DFT results

- dissociation of SnFBr into SnF and Br in the gas phase: PBE0-D3(BJ)//ωB97X-D3(BJ) (remark: not checked against measurements) bond dissociation energy at 0 K 3.50 eV
- the gas-phase dissociation SnH3(OH) → SnH2(OH) + H: CCSD(T)//ωB97X-D3(BJ) (remark: not checked against measurements) bond dissociation energy at 0 K 3.17 eV
- removal of O2CH from gaseous Mn(O2CH)2 to leave Mn(O2CH): ωB97M-V//ωB97X-D3(BJ) (remark: not checked against measurements) bond dissociation energy at 0 K 5.03 eV
- gas-phase dissociation Hf(OMe)4(PH3) → Hf(OMe)3(PH3) + OCH3: B2GP-PLYP-D3(BJ)//ωB97X-D3(BJ) (remark: not checked against measurements) bond dissociation energy at 0 K 5.10 eV